With ωB97M-V//r2SCAN+rVV10, we obtain for acetylacetone (enol) adsorbed on amorphous HfO2 with 6.7 OH per nm² (coverage 0.84 per nm², intact) (remark: not checked against measurements; one small patch, and a learned potential made the glass) an energy of adsorption, negative when adsorption is favorable of -1.53 eV.

With r2SCAN+rVV10//rev-vdW-DF2, we obtain for NH3 adsorbed on N-precovered Ru(0001) with 5.9 N atoms per nm² (slab cell with a surface area of 1.02 nm²) (remark: the same calculation in rev-vdW-DF2 missed its lab check on clean surfaces) an Ead (negative = bound) of -1.69 eV and an adsorption energy difference from the bare surface (positive if weaker) of -0.38 eV.

With RPBE//rev-vdW-DF2, we obtain for C2H4 adsorbed on Rh(111) precovered with 4.0 C per nm² (1.01 nm² cell) (remark: the same calculation in rev-vdW-DF2 missed its lab check on clean surfaces) an Ead (negative = bound) of -0.38 eV and an adsorption energy difference from the bare surface (positive if weaker) of 0.13 eV.

Calculations on SiI3CH3 adsorbed on Cu(111) with optB88-vdW//rev-vdW-DF2 (remark: the same calculation in rev-vdW-DF2 missed its lab check) yield an Ead (negative = bound) of -0.94 eV and an energy of formation from CH4(g), SiH4(g), HI(g) and H2(g) of -2.95 eV.

With RPBE//rev-vdW-DF2, we obtain for adsorbed CoO on Co(0001) (remark: the same calculation in rev-vdW-DF2 missed its lab check) an Ead (negative = bound) of -3.54 eV and a formation energy w.r.t. Co(s) + H2O(g) + H2(g) of 1.32 eV.

Calculations on TaF5 on partially silylated alpha-cristobalite SiO2(101) with 2.4 OSiMe3 and 2.4 OH per nm² (molecular adsorption, coverage 0.61 nm⁻²) with r2SCAN+rVV10 (remark: not checked against measurements; distant slab atoms move, so it may depend on the cell's size; one of several forms of this termination; counts from the monomer, though the vapour can be largely dimers) yield an energy of adsorption, negative when adsorption is favorable of -1.21 eV.

Calculations on TiCl4 adsorbed on bare Nb(110) (coverage 0.81 per nm², intact) with rev-vdW-DF2 (remark: the same calculation in r2SCAN+rVV10 missed its lab check) yield an energy of adsorption, negative when adsorption is favorable of -4.31 eV.

With rev-vdW-DF2, we obtain for SiCl4 adsorbed on the clean TaC(100) surface (molecular adsorption, coverage 0.78 nm⁻²) (remark: the same calculation in r2SCAN+rVV10 missed its lab check) an energy of adsorption, negative when adsorption is favorable of -2.43 eV.

With optB88-vdW//rev-vdW-DF2, we obtain for NiCp2 adsorbed on Ni-terminated δ-Ni2Si(100) (axes b < a < c) (remark: the same calculation in rev-vdW-DF2 missed its lab check) an Ead (negative = bound) of -1.68 eV and a formation energy w.r.t. Ni(s) + CH4(g) + H2(g) of 11.19 eV.

With RPBE-D3//r2SCAN+rVV10, we obtain for N2O adsorbed on bare rutile TiO2(110) (coverage 0.87 per nm², intact) (remark: depends on the slab's thickness) an energy of adsorption, negative when adsorption is favorable of -0.31 eV.

With r2SCAN+rVV10//rev-vdW-DF2, we obtain for MoOCl4 adsorbed on O-precovered Mo(110) with 10.7 O atoms per nm² (slab cell with a surface area of 1.12 nm²) (remark: the same calculation in rev-vdW-DF2 missed its lab check on clean surfaces; the layer rearranges into a higher form than its reference, and a lower one may exist; a pose with a barely broken bond is lower; an adsorbed state may be short-lived; it may split as it lands; the layer has a lower arrangement that the search missed) an Ead (negative = bound) of -3.69 eV and an adsorption energy difference from the bare surface (positive if weaker) of 3.10 eV.

With RPBE-D3//r2SCAN+rVV10, we obtain for HBr adsorbed on fluorinated rutile SnO2(110) with 4.7 terminal and 4.7 bridging F per nm² (molecular adsorption, coverage 0.78 nm⁻²) (remark: not checked against measurements; depends on the slab's thickness) an energy of adsorption, negative when adsorption is favorable of -0.30 eV.

With HSE06-D3//r2SCAN+rVV10, we obtain for B2H6 adsorbed on bare bixbyite In2O3(111) (coverage 0.56 per nm², intact) (remark: not checked against measurements; at best metastable, as a reacted form is lower in r2SCAN+rVV10) an energy of adsorption, negative when adsorption is favorable of -0.60 eV.

With rev-vdW-DF2//r2SCAN+rVV10, we obtain for GaEt3 adsorbed on amorphous Al2O3 with 7.2 OH per nm² (coverage 0.90 per nm², intact) (remark: not checked against measurements; one small patch, and a learned potential made the glass; the surface is metastable, as it has a lower form) an energy of adsorption, negative when adsorption is favorable of -1.22 eV.

Calculations on SiCl4 on AlN(0001) with the top Al atoms 75% NH2- and 25% NH3-covered (molecular adsorption, coverage 1.00 nm⁻²) with RPA+rSE@PBEsol//r2SCAN+rVV10 (remark: not checked against measurements; the slab has an unscreened polarization field; at best metastable, as a reacted form is lower in r2SCAN+rVV10) yield an energy of adsorption, negative when adsorption is favorable of -0.35 eV.

Calculations on aniline adsorbed on a free monolayer of MoS2 (molecular adsorption, coverage 0.72 nm⁻²) with r2SCAN+rVV10 (remark: not checked against measurements) yield an energy of adsorption, negative when adsorption is favorable of -0.64 eV.

With rev-vdW-DF2, we obtain for SiH3I on the Si/Ti-terminated C54 TiSi2(131) surface (a < b < c setting) (remark: this method missed its lab check; some starts fell apart, so it may be short-lived) an Ead (negative = bound) of -1.76 eV and a formation energy E_f with respect to gaseous SiH4, HI and H2 of -2.41 eV.

With ωB97M-V//r2SCAN+rVV10, we obtain for Si0.5Ge0.5(100)-(2×1) with H-capped dimers (one H per dimer atom) and adsorbed PCl3 (molecular adsorption, coverage 0.82 nm⁻²) (remark: not checked against measurements; one random arrangement of the alloy) an energy of adsorption, negative when adsorption is favorable of -0.41 eV.

With rev-vdW-DF2, we obtain for benzaldehyde adsorbed on TiN(111), with a full layer of O in the places of the next N, and H on one O in three (molecular adsorption, coverage 1.08 nm⁻²) (remark: not checked against measurements; an idealized termination; a bond of the surface opens) an energy of adsorption, negative when adsorption is favorable of -0.68 eV.

With HSE06-D3//r2SCAN+rVV10, we obtain for CH2 on clean Ge(100)-p(2×2) with buckled dimers (molecular adsorption, coverage 0.78 nm⁻²) (remark: the same calculation in r2SCAN+rVV10 missed its lab check; at best metastable, as a reacted form is lower in r2SCAN+rVV10) an energy of adsorption, negative when adsorption is favorable of -3.94 eV.

With ωB97M-V//r2SCAN+rVV10, we obtain for hexafluorobutadiene adsorbed on β-Si3N4(0001) with 6.0 OH and 6.0 NH per nm² (molecular adsorption, coverage 0.67 nm⁻²) (remark: not checked against measurements; the surface is metastable, as it has a lower form) an energy of adsorption, negative when adsorption is favorable of -0.57 eV.

With RPBE-D3//r2SCAN+rVV10, we obtain for RuCp2 adsorbed on bare GaAs(110) (molecular adsorption, coverage 0.74 nm⁻²) (remark: the same calculation in r2SCAN+rVV10 missed its lab check) an energy of adsorption, negative when adsorption is favorable of -0.55 eV.

With RPBE//rev-vdW-DF2, we obtain for MoCl5 on β-Mo2N(001) with both Mo and N atoms in the terminating layer (remark: the same calculation in rev-vdW-DF2 missed its lab check) an Ead (negative = bound) of -4.72 eV and a formation energy w.r.t. Mo(s) + HCl(g) + H2(g) of -5.21 eV.

With RPBE-D3//r2SCAN+rVV10, we obtain for SiMe3F adsorbed on Si(100)-(2×1), with one H on each dimer atom (coverage 0.85 per nm², intact) (remark: not checked against measurements) an energy of adsorption, negative when adsorption is favorable of -0.31 eV.

With optB88-vdW//rev-vdW-DF2, we obtain for adsorbed SiCl2 on CoSi(100) (mixed Co/Si termination, O precoverage 10.2 nm⁻²) (slab cell with a surface area of 1.17 nm²) (remark: the same calculation in rev-vdW-DF2 missed its lab check on clean surfaces; the surface itself rearranges; the layer rearranges into a lower form than its reference; the layer has a lower arrangement that the search missed; may include a further rebuilding of the surface) an Ead (negative = bound) of -2.04 eV and an adsorption energy difference from the bare surface (positive if weaker) of 0.25 eV.

Calculations on Pt(MeCp)Me3 adsorbed on fluorinated wurtzite ZnO(10-10), with 11.9 F per nm² (molecular adsorption, coverage 0.75 nm⁻²) with r2SCAN+rVV10 (remark: not checked against measurements; the surface is metastable, as it has a lower form; a bond of the surface opens) yield an energy of adsorption, negative when adsorption is favorable of -1.03 eV.

With rev-vdW-DF2, we obtain for atomic F adsorbed on bare Pt(111) (coverage 0.94 per nm²) (remark: the same calculation in r2SCAN+rVV10 missed its lab check) an energy of adsorption, negative when adsorption is favorable of -3.10 eV and an adsorption energy with respect to 1/2 F2(g) of -1.92 eV.

Calculations on adsorbed AlHI2 on Al/Ir-terminated IrAl(110) with RPBE//rev-vdW-DF2 (remark: the same calculation in rev-vdW-DF2 missed its lab check; a bond is so stretched that an adsorbate may be little more than its pieces; some starts fell apart, so it may be short-lived) yield an Ead (negative = bound) of -2.39 eV and a formation energy w.r.t. Al(s) + HI(g) + H2(g) of -3.84 eV.

Calculations on atomic Cl adsorbed on GaN(10-10), with one F on each top Ga and one H on each top N (adsorbate loading of 1.01 per nm²) with rev-vdW-DF2//r2SCAN+rVV10 (remark: not checked against measurements) yield an energy of adsorption, negative when adsorption is favorable of -0.40 eV and an adsorption energy with respect to 1/2 Cl2(g) of 1.01 eV.

Calculations on CO2 adsorbed on Ir(111) with optB88-vdW//rev-vdW-DF2 (remark: the same calculation in rev-vdW-DF2 missed its lab check) yield an Ead (negative = bound) of -0.22 eV and a formation energy E_f with respect to gaseous H2O, CH4 and H2 of 1.65 eV.

With HSE06-D3//r2SCAN+rVV10, we obtain for SiMe3(NHSiMe3) adsorbed on 4H-SiC(0001), with one H on each top Si atom (molecular adsorption, coverage 0.64 nm⁻²) (remark: not checked against measurements) an energy of adsorption, negative when adsorption is favorable of -0.58 eV.

With vdW-DF2, we obtain for phenol adsorbed on bare CoSi2(111), ending in a Si-Co-Si trilayer (molecular adsorption, coverage 0.91 nm⁻²) (remark: not checked against measurements) an energy of adsorption, negative when adsorption is favorable of 0.60 eV.